BiThI7 in C2/m, Pb on Bi's site | r2SCAN+rVV10 | emission FWHM at room temperature: 0.51 eV | Huang-Rhys factor of the defect: 82.9
PtPd2Sc3Sm3 in P-62m | r2SCAN meta-GGA | cell volume per atom: 23.4 Å³/atom